Compound	Symmetry	System	Functional	ΔE_f [eV atom⁻¹]	experiment
PdXe₃₅	P6̄m2	-	rev-vdW-DF2	-0.1	-
Zn₂Ti₃O	P4₁32	-	DFT-r2SCAN	-1.2	-
chalcopyrite CuBSe2	I-42d	-	r²SCANh	-0.2	-
ordered Hf₀.₅Zr₀.₅C	Fd3̄m	-	DFT-r2SCAN	-1.0	-
Sn₆Ga₉Ti₂₀	P6₃/mcm	-	DFT-r2SCAN	-0.5	-
Pd₂₁Mn₁₁	P4/mmm	-	DFT-r2SCAN	-0.4	-
ScY₂N₃	P3̄m1	-	r²SCANh	-2.0	-
cubic Y₂O₃	-	spin-restricted	DFT-r2SCAN	-3.9	Y2O3 (Ia-3): formation enthalpy -1905.3 kJ/mol, or -3.9494 eV/atom (298 K)
Na2GeMoO6	P-31c	-	DFT-r2SCAN	-2.0	-
Tl2HfO3	Cmc21	-	DFT-r2SCAN	-2.1	-
Si9C9F	P-3m1	-	r²SCAN+rVV10	-0.5	-
NdFe2Si2	I4/mmm	-	DFT-r2SCAN	-0.5	-
CuAgSrSiTe₄	I4̄	-	DFT-r2SCAN	-0.5	-
WMo2Al8	C2/m	-	DFT-r2SCAN	-0.3	-
PtCu₂I₃	Imm2	-	DFT-r2SCAN	0.1	-
Zr₃Hf₃O₁₀Se₂	Pc	-	DFT-r2SCAN	-3.4	-
VHgO₃	P1̄	-	r²SCAN+rVV10	-1.9	-
Al₁₆Y₆Gd₆Si₃O₄₈	R3	-	DFT-r2SCAN	-3.5	-
TcNa₂O₄F	I4₁/amd	-	DFT-r2SCAN	-2.0	-
Cu₄BiAg₂O₈	Cmmm	-	DFT-r2SCAN	-0.6	-
Co₇MnAs₂₃S	P1	-	DFT-r2SCAN	-0.3	-
Bi₂La₅O₁₂	C2/m	-	r²SCAN+rVV10	-2.8	-
Na6Ga3Al3Te4O24	I-43d	-	DFT-r2SCAN	-2.0	-
PuOTe	P4/nmm	-	DFT-r2SCAN	-2.4	-
Sn₂Se₃	R3̄m	-	r²SCAN+rVV10	-0.4	-
ZnMgSiO₄	Imma	-	DFT-r2SCAN	-2.6	-
MoTa₇SnLa₇O₃₂	P1	-	r²SCANh	-3.3	-
PtPd₂Fe₂	I4/mmm	-	DFT-r2SCAN	-0.2	-
MoZr₂₂CaO₂₄N₁₆	Pm	-	r²SCANh	-2.8	-
CoAu3Sb8	R-3	-	DFT-r2SCAN	-0.1	-
Al₁₅Zr₇HfLu₁₇C₃₂	Cm	-	DFT-r2SCAN	-0.6	-
Cd₃Nb₄Ta₅P₆S₆	P6̄2m	-	DFT-r2SCAN	-1.0	-